Formula  Symmetry  System  Theory  Paramagnet's gap by DMFT [eV]  Mass enhancement by DMFT  Electronic heat capacity coefficient γ by DMFT, per formula unit [mJ/(mol K²)]  Paramagnet's largest lasting local moment along one axis by DMFT [μB]  Largest instantaneous local moment along one axis by DMFT [μB]
Co₂Zn  No. 164  double counting: fixed, kelvin: 600  PBEsol+DMFT at 600 K with a fixed double counting, paramagnetic  0.0  2.00  26.8  0.70  1.55